Calculated properties

Q: What does r2SCAN-D4//ωB97X-D3(BJ) give for the gas-phase ion-pair dissociation e⁻ + SO2H2 → S(O)H2⁺ + O⁻ + e⁻ (remark: not checked against measurements)?
A: The minimum energy thermochemically required for the reaction at 0 K is 12.88 eV.

Q: What does scalar-relativistic r2SCAN give for an isolated pair of neutral F and As atoms (lowest electronic state found)?
A: The highest occupied molecular orbital energy at a separation of 1 Å is -4.14 eV, the highest occupied molecular orbital energy at a separation of 1.1 Å is -4.30 eV, the highest occupied molecular orbital energy at a separation of 1.2 Å is -4.52 eV, the highest occupied molecular orbital energy at a separation of 1.3 Å is -4.78 eV, the highest occupied molecular orbital energy at a separation of 1.4 Å is -5.05 eV and the highest occupied molecular orbital energy at a separation of 1.5 Å is -5.33 eV.